Calculated properties

According to DFT-HSE06, tetragonal PtPdNi₂Si₂ in No. 99 has a V/N of 12.5 A^3/atom.
According to r2SCAN+SOC, orthorhombic ScIrGa₂ in No. 63 has a V/N of 16.7 A^3/atom.
At the HISS level, tetragonal Mo₄Ag in No. 87 shows a calculated bandgap of 0.00 eV.
According to DFT-PBEsol, tetragonal NbNi₂Ag in No. 123 (remark: without LO-TO splitting) has a highest-frequency Γ mode without LO–TO splitting of 240 cm^-1.
According to DFT-HSE06, NbNi5 in P-62m has a V/N of 11.5 A^3/atom.
According to CAM-B3LYP+SOC, tetragonal CsAgPo in No. 129 (+3% biaxial strain in the (001) plane, other dimensions held) (remark: without LO-TO splitting) has a highest-frequency Γ mode without LO–TO splitting of 76 cm^-1.
According to DFT-r2SCAN, rhombohedral NiCu in No. 166 has a lowest ω_opt(Γ) (< 0 if imaginary) of 92.72 cm^-1.
At the DFT-PBEsol level, NaSrTlCl6 in P312 shows a lowest ω_opt(Γ) (< 0 if imaginary) of 12.02 cm^-1, an average electronic part of the relative permittivity of 3.124 and a mean long-wavelength refractive index of 1.767.
At the vdW-DF3-opt1 level, tetragonal ZnGa₂SnAs₄ in No. 121 shows a V/N of 23.7 A^3/atom.
According to optPBE-vdW, Y2Ni2Te in P-6m2 has a V/N of 22.6 A^3/atom.
At the DFT-r2SCAN level, rhombohedral GaAlB₂N₄ in No. 160 (at 10 GPa) shows a V/N of 8.1 A^3/atom.
At the optPBE-vdW level, HgTe in F-43m (+3% uniaxial strain along [111], other dimensions held) shows a total energy per atom referenced to zero strain of 5.524 meV/atom and a uniaxial stress (tension positive) of 1.569 GPa.
At the DFT-PBEsol level, LaZnSi in I41md shows an in-plane ρλ product of 16.59 10⁻¹⁶ Ω m², a ρ0 × λ (∥ c) of 17.42 10⁻¹⁶ Ω m², a Voigt-Reuss-Hill Poisson ratio ν_VRH of 0.212, a longitudinal wave speed cL in a polycrystal of 5.206 km s⁻¹, a S-wave velocity of the polycrystalline material of 3.148 km s⁻¹ and a Debye temperature from elastic constants of 371.6 K.
According to AM05, delafossite CuAlO2 in R-3m has a calculated bandgap of 1.90 eV.
According to DFT-r2SCAN, tetragonal MgRu₂Ge₂ in No. 139 has a lowest ω_opt(Γ) (< 0 if imaginary) of 105.5 cm^-1, a phonon-induced electrical resistivity parallel to the basal plane at room temperature of 21.36 uOhm cm, a c-axis ρe-ph at room temperature of 49.58 uOhm cm, an electron-phonon coupling constant λ of 0.184 and a 300 K electron mean free path of 16.95 nm.
At the DFT-r2SCAN level, rhombohedral Lu₂C₃N₆ in No. 167 (on the lattice of Sc2C3N6) shows a lowest ω_opt(Γ) (< 0 if imaginary) of -42.57 cm^-1.
At the r2SCAN+D3(BJ) level, monoclinic SiGeS₂Se₂ in No. 4 shows a highest phonon frequency at q = 0 for the cell used in the calculation of 543.2 cm^-1 and a mixing enthalpy with respect to P21/c SiSSe and P21/c GeSSe of -0.150 meV/atom.
According to DFT-PBEsol, orthorhombic Pd₂Co₅NiGe₄ in No. 42 (remark: without LO-TO splitting) has a highest-frequency Γ mode without LO–TO splitting of 340 cm^-1.
According to DFT-r2SCAN, hexagonal VP in No. 187 has a formation enthalpy of -0.86 eV atom⁻¹. Measurements on VP (P63/mmc) find a formation enthalpy of -255.2 kJ/mol, or -1.322 eV/atom (298 K).
According to DFT-r2SCAN, Cd2SnPbPAs3 in P1 has a Voigt–Reuss–Hill shear modulus of 24.33 GPa, a VRH Young's modulus of 63.42 GPa, a Voigt-Reuss-Hill Poisson ratio ν_VRH of 0.303, a longitudinal wave speed cL in a polycrystal of 3.823 km s⁻¹, a S-wave velocity of the polycrystalline material of 2.033 km s⁻¹ and a Debye temperature from elastic constants of 221.6 K.
At the DFT-r2SCAN level, orthorhombic SiN in No. 58 shows a formation enthalpy of -0.98 eV atom⁻¹.
At the DFT-PBEsol level, rhombohedral SrZnO₂ in No. 166 (at 6 GPa) (remark: without LO-TO splitting) shows a highest-frequency Γ mode without LO–TO splitting of 799 cm^-1.
At the optPBE-vdW level, monoclinic SO₂ in No. 15 shows a lowest ω_opt(Γ) (< 0 if imaginary) of -301.4 cm^-1.
At the DFT (LDA) level, rhombohedral La₂SH₄ in No. 166 shows a V/N of 13.8 A^3/atom.